| compound | system | theory | remark | disproportionation energy U_eff for 2 D^q → D^(q+1) + D^(q−1), q = -1 [eV] |
|---|---|---|---|---|
| O at an interstitial site near the interface between (11-20)-oriented 4H-SiC and its SiO2 overlayer | 0.6 Å into the amorphous SiO2 from interface 1, bonded to 2 Si at charge +2, bonded to 2 Si at charge -2 | r2SCAN meta-GGA | one site in one model; its rebonding leaves an atom further out short of a bond; the defect moves or rebonds away from this site; not converged with the cell's size; its depth differs with its charge; the same calculation in HSE06 missed its lab check | -0.52 |